Q: What does r2SCAN+rVV10 give for CoSiTi (P-62m, #189)?
A: The near-Fermi-level density of states (DOS, window half-width ≈ 0.4 eV) is 0.618 states/eV per atom.

Task: estimate the DFT-HSE06 result for Te_{S} (site 2 of 2) in Cd₂S₃SeZn₂ (Fmm2, #42) (substituted fraction x = 1/12) (remark: doubtful: it includes the strain energy of another functional's geometry).
Answer: energy of substitution 0.86 eV

Task: estimate the MACE-MPA-0 (machine-learned potential) result for a neutral Co vacancy in CaCoMnGe2 (I-4m2) (25-atom cell, from the pure elements).
Answer: formation energy 1.13 eV

Q: What does vdW-DF3-opt1 give for a (100)-oriented surface of CuNbPtRh (I-4m2, #119) (3.9 Å thick film) (remark: doubtful: it includes the strain energy of another functional's geometry)?
A: The specific surface energy is 2.65 J/m2.

Task: estimate the evGW0@PBEsol result for a neutral Mg-on-Sn antisite in MgPbSnSe3 (P3m1) (54-atom cell).
Answer: theoretical largest eigenvalue gap in the neighborhood of the Fermi level 0.630 eV and theoretical occupied-unoccupied gap 0.630 eV

Q: What does PET-OMAD-S (machine-learned potential) give for ScSeS (C2/m)?
A: The heat of formation is -1.53 eV per atom.

Task: estimate the HISS result for a (10-11)-oriented surface of SnV (P6/mmm, #191) (7.6 Å thick film).
Answer: theoretical band gap 0.00 eV

Task: estimate the BEEF-vdW result for Cs_{Ba} (12-fold site) in Ba₂InSr (P4mm, #99) (substituted fraction x = 1/16) (remark: doubtful: it includes the strain energy of another functional's geometry).
Answer: energy of substitution 0.51 eV

Task: estimate the DFT-PBEsol result for a (11-20)-oriented surface of LuO₂Sc (R-3m, #166) (8.6 Å thick film).
Answer: specific surface energy 1.19 J/m2

Task: estimate the DFT-PBEsol result for Cu_{Sn} in SnTi₃ (Pm-3m, #221) (substituted fraction x = 1/8).
Answer: near-Fermi-level density of states (DOS, window half-width ≈ 0.4 eV) 1.403 states/eV per atom

Task: estimate the SevenNet-0 (machine-learned potential) result for Li2BaGeO4 (I-42m).
Answer: frequency of the lowest Γ-point optical mode (negative values denote imaginary frequencies) 127.9 cm⁻¹

Task: estimate the vdW-DF2 result for Ni_{Pd} (site 2 of 3) in Pd₃RhTe₆ (R3, #146) (substituted fraction x = 1/12) (remark: doubtful).
Answer: near-Fermi-level density of states (DOS, window half-width ≈ 0.4 eV) 0.497 states/eV per atom

Task: estimate the DFT-PBEsol result for the (110) surface of PdAl (P213) (10.3 Å film).
Answer: workfunction 4.60 eV

Q: What does DFT-HSE06 give for a (101)-oriented surface of rutile tin(IV) oxide (P4₂/mnm, #136) (10.7 Å thick film)?
A: The electron affinity is 5.98 eV.
In experiments on SnO2 (P42/mnm), the electron affinity is 4.8 eV.

Task: estimate the DFT-HSE06 result for Ca_{La} in rhombohedral lanthanum iron oxide (x_Ca = 25%).
Answer: near-Fermi-level density of states (DOS, window half-width ≈ 0.4 eV) 0.095 states/eV per atom, spin polarisation near the Fermi level 100 %, total spin moment ms of the cell 19 Bohr magnetons and maximum spin magnetic moment on a single atom 4.056 Bohr magnetons

Task: estimate the DFT-r2SCAN result for the (11-20) surface of Cr2WMoN4 (P-6m2) (7.0 Å film) (remark: doubtful: the cells may be in different spin or electronic states, so their differences needn't come from the stated change).
Answer: specific surface energy 1.94 J/m2